binary-encounter-Bethe (BEB) theory on Hartree-Fock orbitals with an ωB97M-V threshold run on gaseous HfCl3(NEt2), name: trichloro(diethylamido)hafnium (remark: not checked against measurements; Hartree-Fock's electronic state may differ from DFT's) finished: electron-impact ionisation rate coefficient for Maxwellian electrons at kT = 2 eV = 4.1e-16 m³/s, electron-impact ionisation rate coefficient for Maxwellian electrons at kT = 3 eV = 3.8e-15 m³/s, electron-impact ionisation rate coefficient for Maxwellian electrons at kT = 5 eV = 2.8e-14 m³/s, electron-impact ionisation rate coefficient for Maxwellian electrons at kT = 10 eV = 1.6e-13 m³/s
scalar-relativistic MP2 run on an isolated pair of neutral Mo and Xe atoms, lowest electronic state found, relative to the separate atoms (remark: not checked against measurements) finished: two-body interaction energy at 0.35 Å separation = 8668.3 eV, two-body interaction energy at 0.4 Å separation = 5972.9 eV, two-body interaction energy at 0.45 Å separation = 4307.3 eV, two-body interaction energy at 0.5 Å separation = 3209.0 eV, two-body interaction energy at 0.6 Å separation = 1845.0 eV, two-body interaction energy at 0.7 Å separation = 1071.9 eV